crystal; space group; case; method; remark; vacuum work function [eV]; experiment
CoSc(110) surface; Pm-3m; 8.7 Å thick film; r2SCAN+rVV10; doubtful; 4.22; -
CrSi; P4/nmm; (100) surface, 10.5 Å film; DFT (r2SCAN); doubtful; 4.70; CrSi (P213): work function = 3.47 eV (298 K)
In6Pd2Rh(11-20) surface; P-3m1; 6.7 Å thick film; DFT-PBEsol; -; 4.36; -
Sn2CuAu(10-10) surface; P-3m1; 7.3 Å thick film; DFT (r2SCAN); -; 4.34; -
AlCuRh2(110) surface; Fm-3m; 6.3 Å thick film; r2SCAN+D3(BJ); -; 4.94; -
W5Si3-type pentavanadium trisilicide(101) surface; -; 10.4 Å thick film; hybrid DFT (HSE06); -; 4.28; -
MoW5(100) surface; C2/m; 4.7 Å thick film; DFT (r2SCAN); -; 4.15; -
NiCo2TaSi5; -; (11-20)-oriented film, roughly 8 angstroms thick, using the ordered phase's crystallographic axes; hybrid DFT (HSE06); doubtful: this k-mesh is coarse for a metal; 4.82; -
Nb3Ti3GeSi2(10-10) surface; P-62m; 17.7 Å thick film; r2SCAN+D3(BJ); -; 4.19; -
MgAu5Cu4; P4/mmm; (110) surface, 9.0 Å film; DFT-PBEsol; -; 4.85; -
Ag3AuPt2(0001) surface; P-3m1; 14.1 Å thick film; GAM; -; 4.60; -
NbTa2P; -; (010)-oriented film, about 14 Å thick, orientation given in the ordered crystal's axes, with zirconium in place of the outermost niobium; HSE03; -; 3.84; -
Mo3Ti; -; (010)-oriented film, around 9 Å thick, {110} surface in the parent cubic setting; rev-vdW-DF2; -; 4.77; -
SnGa6(100) surface; P4/nbm; 8.6 Å thick film; DFT-PBEsol; -; 4.08; -
BaAlGeF; P4/nmm; (101) surface, 15.5 Å film; DFT (LDA); doubtful; 2.02; -
In4GeS3(100) surface; I4/mmm; 5.6 Å thick film; BEEF-vdW; -; 4.66; -
AlIn2(001) surface; C2/c; 8.9 Å thick film; PBEsol+D3(BJ); -; 3.97; -
Ag7Pt3(110) surface; Pmm2; 4.6 Å thick film; DFT (r2SCAN); -; 4.91; -
SnPd5(010) surface; Cmmm; 11.4 Å thick film; r2SCAN+SOC; -; 4.81; -
Ti2HfO(100) surface; Cmmm; 9.2 Å thick film; r2SCAN+D3(BJ); -; 4.04; -
ZnCo2Sc3(101) surface; P4/mmm; 11.8 Å thick film; DFT-PBEsol; -; 3.66; -
NiCa2(010) surface; Pnma; 3.9 Å thick film; DFT-PBEsol; -; 2.93; -
Mg2Ir3Zn6; -; (100) film, about 9 Å thick (on the ordered crystal's own axes); DFT-PBEsol; -; 4.04; -
In2TaTi3(110) surface; P4/mmm; 4.6 Å thick film; hybrid DFT (HSE06); -; 4.26; -
TaCo8; I4/mmm; (101) surface, 9.6 Å film; DFT (LDA); -; 4.48; -
Ti2BN(100) surface; Cmcm; 4.7 Å thick film; hybrid DFT (HSE06); -; 3.67; -
SrMg2Ag4; -; (100) film, about 11 Å thick (on the ordered crystal's own axes), with Pd for the outermost Ag; DFT (LDA); -; 4.03; -
AgCuO2; P21/c; (010) surface, 9.8 Å film; TASK; -; 5.44; -
Mo6V(0001) surface; R-3m; 18.8 Å thick film; r2SCAN+SOC; -; 4.00; -
Sn2Au2Sr3(001) surface; C2/m; 15.1 Å thick film; hybrid DFT (HSE06); -; 3.40; -
SrCa5Zn4; P4/mmm; (101) surface, 10.8 Å film; BEEF-vdW; -; 3.23; -
AlFeMn(110) surface; I4mm; 9.4 Å thick film; hybrid DFT (HSE06); doubtful; 4.42; -